Computed values

Pd$_6$CuTe in C2/m was studied in r²SCAN, where its energy width of the hyperbolic regime equals 0.00 eV, its C* equals 6, its L* equals 83, its a* (CIE 1976 L*a*b*) equals 0.00, its CIELAB b* equals 6 and its minimum principal-axis plasma energy ħω_p,min equals 3.14 eV.
MnCo$_3$Si$_4$ in R3 was studied in r²SCAN, where its energy width of the hyperbolic regime equals 0.00 eV, its C* equals 2, its L* equals 73, its a* (CIE 1976 L*a*b*) equals -2, its CIELAB b* equals 0.0 and its fraction of incident solar radiation absorbed by a flat surface equals 54 %.
Within r²SCAN, ordered In$_{0.5}$Al$_{0.5}$Bi in I-42d is found to have an energy width of the hyperbolic regime of 0.00 eV, a C* of 4, a L* of 69, an a* (CIE 1976 L*a*b*) of 4, a CIELAB b* of 1 and a fraction of incident solar radiation absorbed by a flat surface of 56 %.
Within r²SCAN+rVV10, Ti$_4$CO$_5$ in C2/m is found to have an energy width of the hyperbolic regime of 0.17 eV, a C* of 7, a L* of 49, an a* (CIE 1976 L*a*b*) of 6, a CIELAB b* of -3 and a minimum principal-axis plasma energy ħω_p,min of 1.47 eV.
Within r²SCAN, Fe$_2$Co$_2$Al$_7$ in I4/mmm is found to have an energy width of the hyperbolic regime of 0.06 eV, a C* of 1, a L* of 76, an a* (CIE 1976 L*a*b*) of -1, a CIELAB b* of -1 and a minimum principal-axis plasma energy ħω_p,min of 0.52 eV.
Within r²SCAN, Zr$_2$Mo$_2$C$_3$ in C2/m is found to have an energy width of the hyperbolic regime of 0.00 eV, a C* of 5, a L* of 77, an a* (CIE 1976 L*a*b*) of -1, a CIELAB b* of 5 and a minimum principal-axis plasma energy ħω_p,min of 3.61 eV.
Within r²SCAN, Sc$_{11}$Ru$_4$ in Fm-3m is found to have an energy width of the hyperbolic regime of 0.00 eV, a C* of 1, a L* of 76.7, an a* (CIE 1976 L*a*b*) of -1, a CIELAB b* of -1 and a minimum principal-axis plasma energy ħω_p,min of 1.64 eV.
Sc2AsSe in P63/mmc was studied in r²SCAN, where its energy width of the hyperbolic regime equals 0.48 eV, its C* equals 1, its L* equals 62, its a* (CIE 1976 L*a*b*) equals -1, its CIELAB b* equals 0.0 and its minimum principal-axis plasma energy ħω_p,min equals 2.03 eV.
Within r²SCAN, Heusler Rh$_2$MnSn is found to have an energy width of the hyperbolic regime of 0.00 eV, a C* of 6, a L* of 72, an a* (CIE 1976 L*a*b*) of -2, a CIELAB b* of 5 and a minimum principal-axis plasma energy ħω_p,min of 4.85 eV.
Mn6Fe7 in R-3m was studied in r²SCAN, where its energy width of the hyperbolic regime equals 0.00 eV, its C* equals 4, its L* equals 81, its a* (CIE 1976 L*a*b*) equals 1, its CIELAB b* equals 4 and its minimum principal-axis plasma energy ħω_p,min equals 0.86 eV.
Ta5Ge3 in I4/mcm was studied in r²SCAN, where its energy width of the hyperbolic regime equals 0.00 eV, its C* equals 3, its L* equals 78, its a* (CIE 1976 L*a*b*) equals 1, its CIELAB b* equals 3 and its minimum principal-axis plasma energy ħω_p,min equals 2.32 eV.
InTi3Se6 in P-3m1 was studied in r²SCAN+rVV10, where its energy width of the hyperbolic regime equals 0.00 eV, its C* equals 11, its L* equals 67, its a* (CIE 1976 L*a*b*) equals 8, its CIELAB b* equals 7 and its minimum principal-axis plasma energy ħω_p,min equals 0.62 eV.
Within r²SCAN, CaCuBi in P6$_3$/mmc is found to have an energy width of the hyperbolic regime of 0.00 eV, a C* of 5, a L* of 80.3, an a* (CIE 1976 L*a*b*) of -4, a CIELAB b* of 3 and a fraction of incident solar radiation absorbed by a flat surface of 52 %.
Mg$_2$ZrSn in P4/nmm was studied in r²SCAN, where its energy width of the hyperbolic regime equals 0.00 eV, its C* equals 2, its L* equals 86.4, its a* (CIE 1976 L*a*b*) equals 1, its CIELAB b* equals -1 and its minimum principal-axis plasma energy ħω_p,min equals 2.35 eV.
Within r²SCAN, LaMnSi in P4/nmm is found to have an energy width of the hyperbolic regime of 0.00 eV, a C* of 2, a L* of 75, an a* (CIE 1976 L*a*b*) of -1, a CIELAB b* of 2 and a minimum principal-axis plasma energy ħω_p,min of 1.09 eV.
W$_2$Mn$_3$Si in P6$_3$/mmc was studied in r²SCAN, where its energy width of the hyperbolic regime equals 0.00 eV, its C* equals 4, its L* equals 80.3, its a* (CIE 1976 L*a*b*) equals 1, its CIELAB b* equals 4 and its minimum principal-axis plasma energy ħω_p,min equals 1.82 eV.
Th$_3$Si$_2$ in P4/mbm was studied in r²SCAN, where its energy width of the hyperbolic regime equals 0.00 eV, its C* equals 4, its L* equals 83, its a* (CIE 1976 L*a*b*) equals 0.00, its CIELAB b* equals 4 and its minimum principal-axis plasma energy ħω_p,min equals 2.73 eV.
Within r²SCAN, V6MoMn in P4/mmm is found to have an energy width of the hyperbolic regime of 0.00 eV, a C* of 6, a L* of 82, an a* (CIE 1976 L*a*b*) of -1, a CIELAB b* of 6 and a minimum principal-axis plasma energy ħω_p,min of 4.04 eV.
Sc$_4$PtGe$_3$ in Pmm2 was studied in r²SCAN, where its energy width of the hyperbolic regime equals 0.00 eV, its C* equals 6, its L* equals 74, its a* (CIE 1976 L*a*b*) equals 4, its CIELAB b* equals 5 and its minimum principal-axis plasma energy ħω_p,min equals 1.85 eV.
Within r²SCAN, NiCu$_7$ in Fm-3m is found to have an energy width of the hyperbolic regime of 0.00 eV, a C* of 7, a L* of 86.4, an a* (CIE 1976 L*a*b*) of 0.00, a CIELAB b* of 7 and a minimum principal-axis plasma energy ħω_p,min of 6.30 eV.
Li$_2$Cu$_3$ in P-1 was studied in r²SCAN, where its energy width of the hyperbolic regime equals 0.00 eV, its C* equals 6, its L* equals 86, its a* (CIE 1976 L*a*b*) equals 2, its CIELAB b* equals 5 and its minimum principal-axis plasma energy ħω_p,min equals 4.91 eV.
Rh$_5$Cu in P-3m1 was studied in r²SCAN, where its energy width of the hyperbolic regime equals 0.00 eV, its C* equals 3, its L* equals 91, its a* (CIE 1976 L*a*b*) equals 1, its CIELAB b* equals 3 and its minimum principal-axis plasma energy ħω_p,min equals 6.18 eV.
Sr$_2$Cu$_3$Ga$_5$ in Ibam was studied in r²SCAN, where its energy width of the hyperbolic regime equals 0.00 eV, its C* equals 12, its L* equals 86, its a* (CIE 1976 L*a*b*) equals -4, its CIELAB b* equals 12 and its minimum principal-axis plasma energy ħω_p,min equals 4.29 eV.
Within r²SCAN, Zr3GeO in Cmcm is found to have an energy width of the hyperbolic regime of 0.00 eV, a C* of 7, a L* of 77, an a* (CIE 1976 L*a*b*) of -4, a CIELAB b* of 6 and a minimum principal-axis plasma energy ħω_p,min of 2.03 eV.